Simulation summary

Task: estimate the r2SCAN with HSE06 band edges result for a S self-interstitial (S_i) in SnS2 (No. 227) (remark: further charges may be stable).
Answer: number of unpaired electrons in the +4 charge state 0.00, number of unpaired electrons in the +3 charge state 1, number of unpaired electrons in the +2 charge state 0.00, number of unpaired electrons in the +1 charge state 1 and number of unpaired electrons in the 0 charge state 0.00

Task: estimate the r2SCAN with HSE06 band edges result for a Si atom occupying a Ga lattice site (SiGa) in BaGa2Ge2O8 (No. 14) (4e Wyckoff site, (x, y, z) = (0.07, 0.69, 0.06)).
Answer: number of unpaired electrons in the +1 charge state 0.00, number of unpaired electrons in the 0 charge state 1 and number of unpaired electrons in the -1 charge state 0.00

Task: estimate the r2SCAN with HSE06 band edges result for La on Ba's site in Ba2CaPd3O6 (Fmmm) (site 8f at 0.25 0.25 0.25) (remark: further charges may be stable).
Answer: number of unpaired electrons in the +1 charge state 0.00 and number of unpaired electrons in the 0 charge state 1

Task: estimate the r2SCAN with HSE06 band edges result for a N atom occupying an O lattice site (NO) in KNa2O(OH) (No. 107) (Wyck. 2a, frac. coords. 0 0 0.36).
Answer: number of unpaired electrons in the 0 charge state 1 and number of unpaired electrons in the -1 charge state 0.00

Q: What does r2SCAN with HSE06 band edges give for Cr at an interstitial site (Cr_i) in cubic diamond (C)?
A: The number of unpaired electrons in the +2 charge state is 0.00, the number of unpaired electrons in the +1 charge state is 1, the number of unpaired electrons in the 0 charge state is 0.00 and the number of unpaired electrons in the -1 charge state is 1.

Q: What does r2SCAN with HSE06 band edges give for In vacancy in Ag2ScInO4 (P-3m1) (remark: further charges may be stable)?
A: The number of unpaired electrons in the -2 charge state is 1 and the number of unpaired electrons in the -3 charge state is 0.00.

Q: What does r2SCAN with HSE06 band edges give for a Nb atom occupying a U lattice site (NbU) in Li4UO5 (No. 87)?
A: The number of unpaired electrons in the +1 charge state is 0.00, the number of unpaired electrons in the 0 charge state is 1 and the number of unpaired electrons in the -1 charge state is 0.00.

Q: What does r2SCAN with HSE06 band edges give for a K atom occupying a Ba lattice site (KBa) in Ba3(AsO4)2 (No. 166) (6c lattice site at (0, 0, 0.21) in reduced coordinates) (remark: further charges may be stable)?
A: The number of unpaired electrons in the 0 charge state is 1 and the number of unpaired electrons in the -1 charge state is 0.00.

Q: What does r2SCAN with HSE06 band edges give for Na on Hf's site in NaHf2(AsO4)3 (R-3c) (remark: further charges may be stable)?
A: The number of unpaired electrons in the 0 charge state is 1, the number of unpaired electrons in the -1 charge state is 0.00, the number of unpaired electrons in the -2 charge state is 1 and the number of unpaired electrons in the -3 charge state is 0.00.

Task: estimate the r2SCAN with HSE06 band edges result for C on N's site in Ba4B2ON4 (Cmce).
Answer: number of unpaired electrons in the +1 charge state 2, number of unpaired electrons in the 0 charge state 1 and number of unpaired electrons in the -1 charge state 0.00

Task: estimate the r2SCAN+rVV10 with HSE06 band edges result for Pb on Tl's site in Li3TlTiS4 (P-43m) (remark: further charges may be stable).
Answer: number of unpaired electrons in the +1 charge state 0.00 and number of unpaired electrons in the 0 charge state 1

Q: What does r2SCAN with HSE06 band edges give for Zn at an interstitial site (Zn_i) in diamond cubic Si (remark: further charges may be stable)?
A: The number of unpaired electrons in the +1 charge state is 1 and the number of unpaired electrons in the 0 charge state is 0.00.

Q: What does r2SCAN+rVV10 with HSE06 band edges give for a Mg self-interstitial (Mg_i) in Mg4ZnSe5 (No. 160) (remark: further charges may be stable)?
A: The number of unpaired electrons in the +2 charge state is 0.00 and the number of unpaired electrons in the +1 charge state is 1.

Q: What does r2SCAN+rVV10 with HSE06 band edges give for an Al atom occupying a Si lattice site (AlSi) in Na2SiO2(OH)2·4H2O (No. 2) (remark: further charges may be stable)?
A: The number of unpaired electrons in the 0 charge state is 1 and the number of unpaired electrons in the -1 charge state is 0.00.

Task: estimate the r2SCAN with HSE06 band edges result for an Al atom occupying a Mg lattice site (AlMg) in MgSeO4 (No. 63).
Answer: number of unpaired electrons in the +1 charge state 0.00, number of unpaired electrons in the 0 charge state 1 and number of unpaired electrons in the -1 charge state 0.00

Task: estimate the r2SCAN with HSE06 band edges result for C on O's site in A-type Y2O3 (P-3m1) (site 1a at 0 0 0) (remark: further charges may be stable).
Answer: number of unpaired electrons in the +4 charge state 0.00, number of unpaired electrons in the +2 charge state 2, number of unpaired electrons in the +1 charge state 1, number of unpaired electrons in the 0 charge state 2, number of unpaired electrons in the -1 charge state 1 and number of unpaired electrons in the -2 charge state 0.00